Formula, Space group, System, Functional, Remark, Result, measured
strontium aluminum silicide SrAl2Si2, P-3m1, -, CHGNet 0.3.0 (machine-learned potential), -, wavenumber of the lowest-lying optical phonon at the Brillouin zone centre (negative if imaginary) 77.39 cm⁻¹, -
indium gallium aluminum sulfide InGaAl2S6, P-3m1, -, DFT-PBEsol, -, wavenumber of the lowest-lying optical phonon at the Brillouin zone centre (negative if imaginary) -90.67 cm⁻¹, -
Ga7P3Sb4, Imm2, -, PET-OMat-S (machine-learned potential), -, wavenumber of the lowest-lying optical phonon at the Brillouin zone centre (negative if imaginary) 39.15 cm⁻¹, -
intermetallic RuCo2Ni, P4/mmm, -, PET-OMat-S (machine-learned potential), not the ground state, wavenumber of the lowest-lying optical phonon at the Brillouin zone centre (negative if imaginary) 140.7 cm⁻¹, -
Cs2BrI, P4/mmm, -, DFT-PBE, -, wavenumber of the lowest-lying optical phonon at the Brillouin zone centre (negative if imaginary) 22.43 cm⁻¹, -
hafnium vanadium nickel silicide HfVNiSi2, I-4m2, -, SevenNet-l3i5 (machine-learned potential), -, wavenumber of the lowest-lying optical phonon at the Brillouin zone centre (negative if imaginary) 116.8 cm⁻¹, -
In2PAs, P-4m2, -1.5% biaxial strain in the (001) plane, GFN1-xTB (tight binding), -, wavenumber of the lowest-lying optical phonon at the Brillouin zone centre (negative if imaginary) 28.93 cm⁻¹, -
cadmium zinc selenide Cd3ZnSe4, Pm, external pressure of 2 GPa, DFT-PBEsol, -, wavenumber of the lowest-lying optical phonon at the Brillouin zone centre (negative if imaginary) 27.62 cm⁻¹, -
orthorhombic CaCl2, Pnnm, -, DFT-PBEsol, -, wavenumber of the lowest-lying optical phonon at the Brillouin zone centre (negative if imaginary) 44.15 cm⁻¹; direction-averaged optical dielectric constant 2.886; zero-frequency electronic refractive index (directional average) 1.699, "refractive index = 1.52 (at 589 nm, 298 K)"
Hg2SSe, P-4m2, "ε_[001] = +0.5%, uniaxial", Stillinger-Weber (force field), -, wavenumber of the lowest-lying optical phonon at the Brillouin zone centre (negative if imaginary) 69.79 cm⁻¹, -
CuAu-ordered GaAlN2, P-4m2, -, MACE-MPA-0+D3(BJ) (machine-learned potential), -, wavenumber of the lowest-lying optical phonon at the Brillouin zone centre (negative if imaginary) 245.0 cm⁻¹, -
barium iron cobalt oxide Ba2FeCoO6, Fm-3m, -, PET-OMat-S (machine-learned potential), -, wavenumber of the lowest-lying optical phonon at the Brillouin zone centre (negative if imaginary) -296.5 cm⁻¹, -
SnTe2O6, Pa-3, -, MACE-MPA-0 (machine-learned potential), -, wavenumber of the lowest-lying optical phonon at the Brillouin zone centre (negative if imaginary) -32.76 cm⁻¹, -
gallium aluminum phosphide GaAl4P5, I-4m2, "(001) biaxial strain, ε_∥ = +1%, ε_⊥ = 0", DFT-PBE, -, wavenumber of the lowest-lying optical phonon at the Brillouin zone centre (negative if imaginary) 89.21 cm⁻¹; direction-averaged optical dielectric constant 8.677; zero-frequency electronic refractive index (directional average) 2.946, -
intermetallic Mn2NiAuPb2, R3m, -, PET-OMat-S (machine-learned potential), -, wavenumber of the lowest-lying optical phonon at the Brillouin zone centre (negative if imaginary) 47.31 cm⁻¹, -
1T-SnSe2, -, "[1-100], [0001] shear strain component = +3.6%", rev-vdW-DF2, -, wavenumber of the lowest-lying optical phonon at the Brillouin zone centre (negative if imaginary) 117.5 cm⁻¹, -